{"formula": "amorphous InGaZnO4 of low density (4.75 g/cm³)", "case": "11 O atoms (those within 4 Å of the defect) at an O vacancy (charge +2; the missing O was bonded to 1 In, 1 Ga and 1 Zn; nearest metals In at 2.3 Å, Zn at 2.4 Å, Ga at 2.7 Å, Zn at 2.9 Å and Zn at 3.5 Å)", "xc": "DFT (r2SCAN)", "remark": "not checked against measurements; a learned potential made the glass; includes a lasting rearrangement of the glass; without the cell's charged background, about 0.2 eV higher per unit of positive charge", "mean initial-state O 1s binding-energy shift (relative to the same atoms without the defect) [eV]": 0.28}